DFT results

tetragonal Ga<sub>2</sub>MgSrZn [I-4m2, tetragonal], Ge at the Ga position, 1 out of 10
functional: DFT-PBEsol
substitution energy: -0.36 eV

D019 Ti3In [P63/mmc], Ga substituting for In, 1 in 6
functional: DFT-r2SCAN
substitution energy: -0.54 eV

monoclinic Al<sub>4</sub>NiPt<sub>4</sub>Ru<sub>3</sub> [Cm, monoclinic], Au at the Pt position (next to 3 Al and 5 Ru), 1 out of 12
functional: DFT-HSE06
remark: doubtful: it includes the strain energy of another functional's geometry
substitution energy: 0.93 eV

tetragonal FePTa<sub>4</sub> [P4/mcc, tetragonal], Ni at the Fe position, 1 out of 4
functional: vdW-DF-cx
remark: doubtful: it includes the strain energy of another functional's geometry
substitution energy: -0.33 eV

ilmenite cadmium metastannate [R-3, rhombohedral], In at the Cd position, 1 out of 8
functional: DFT-r2SCAN
substitution energy: -0.18 eV

eulytine (bismuth orthosilicate), Hg at the Bi position, 1 out of 8
functional: r²SCAN+rVV10
substitution energy: 4.58 eV

rock-salt NbC [Fm-3m], Ce substituting for Nb, 1 in 16
functional: DFT-PBEsol
substitution energy: 1.98 eV

AlCTa<sub>2</sub> MAX phase, Pb at the Al position, 1 out of 8
functional: SevenNet-0 (machine-learned potential)
substitution energy: 1.41 eV

tetragonal AgBaMg<sub>2</sub>Zn [I4mm, tetragonal], Cd at the Ag position, 1 out of 9
functional: DFT-HSE06
substitution energy: 0.05 eV

tetragonal Au<sub>4</sub>Sc<sub>5</sub>Zr [P4/mmm, tetragonal], Ag at the Au position (site 2 of 2), 1 out of 16
functional: DFT-PBEsol
substitution energy: 0.97 eV

trirutile nickel tantalate, P at the Ni position, 1 out of 4
functional: DFT-PBEsol
substitution energy: -0.26 eV

tetragonal AgAuBaMg<sub>2</sub> [I4mm, tetragonal], Y at the Ba position, 1 out of 5
functional: PET-MAD-S 1.6 (machine-learned potential)
substitution energy: 0.36 eV

tetragonal BiIn<sub>2</sub>Ni<sub>8</sub> [P4/mmm, tetragonal], Pt at the Ni position (site 2 of 3), 1 out of 32
functional: DFT-PBEsol
substitution energy: -0.35 eV

chalcopyrite-type CuN<sub>2</sub>P, Al at the Cu position, 1 out of 8
functional: DFT-PBEsol
substitution energy: 2.02 eV

tetragonal LaSi<sub>4</sub>Sr [I-4m2, tetragonal], Ta at the Sr position, 1 out of 9
functional: DFT-HSE06
remark: doubtful: it includes the strain energy of another functional's geometry
substitution energy: 3.34 eV

tetragonal InRu<sub>3</sub>Sc<sub>4</sub> [P4/mmm, tetragonal], Mg at the Sc position, 1 out of 16
functional: r²SCAN+SOC
remark: doubtful: it includes the strain energy of another functional's geometry
substitution energy: 1.18 eV

monoclinic AlB<sub>2</sub>Ga<sub>2</sub>P<sub>5</sub> [Cm, monoclinic], Ge at the Ga position (site 2 of 2), 1 out of 10
functional: r²SCAN+SOC
remark: doubtful: it includes the strain energy of another functional's geometry
substitution energy: 1.79 eV

anti-CdI2-type dititanium oxide, S at the O position, 1 out of 9
functional: r²SCAN+rVV10
substitution energy: 4.03 eV

orthorhombic RhTa [Pmma, orthorhombic], W at the Ta position (site 1 of 2), 1 out of 12
functional: PET-OMAD-S (machine-learned potential)
substitution energy: 0.66 eV

HfTaNi6 [P-6m2], Al substituting for Ni (site 1 of 2), 1 in 18
functional: DFT-r2SCAN
substitution energy: 0.33 eV

monoclinic AsBiTe<sub>4</sub>Tl<sub>2</sub> [P2/m, monoclinic], Ge at the As position, 1 out of 4
functional: DFT-r2SCAN
substitution energy: 0.04 eV

LuRhSn [P31m], Pt substituting for Rh (next to 6 Lu and 3 Sn), 1 in 9
functional: DFT-HSE06
remark: doubtful: it includes the strain energy of another functional's geometry
substitution energy: -0.80 eV

monoclinic Ga<sub>7</sub>InSb<sub>8</sub> [Cm, monoclinic], Bi at the Sb position (site 8 of 8), 1 out of 24
functional: DFT-r2SCAN
substitution energy: 0.45 eV

orthorhombic AgC<sub>4</sub>N<sub>3</sub> (silver tricyanomethanide) [Ima2, orthorhombic], Br at the Ag position, 1 out of 4
functional: DFT-HSE06
remark: doubtful: it includes the strain energy of another functional's geometry
substitution energy: 1.64 eV